DFT results

crystal, symmetry, functional, energy of mixing from ZnO and MgO in the Fm-3m structure [meV/atom]
MgZn7O8, Fm-3m, PET-MAD-S 1.6 (machine-learned potential), -2.809